PdAuBi8 in C222, -3% biaxial strain in the (100) plane, other dimensions held by DFT (r2SCAN) → mean density of states in a window of roughly ±0.2 eV centred on E_F 0.547 states/eV per atom, total energy per atom referenced to zero strain 23.79 meV per atom, mean in-plane stress (negative in compression) -4.614 GPa
cubic Ni3Pt in Pm-3m, on the lattice of Ni3Fe by SCAN → mean density of states in a window of roughly ±0.2 eV centred on E_F 1.167 states/eV per atom, spin polarization near the Fermi level -66.78 %, maximum site-projected spin moment 0.780 Bohr magnetons
cubic Ta3SiC4 in P-43m by DFT (LDA) → mean density of states in a window of roughly ±0.2 eV centred on E_F 0.561 states/eV per atom
monoclinic Ti4Si3Ge in P2/m by DFT (r2SCAN) → mean density of states in a window of roughly ±0.2 eV centred on E_F 0.500 states/eV per atom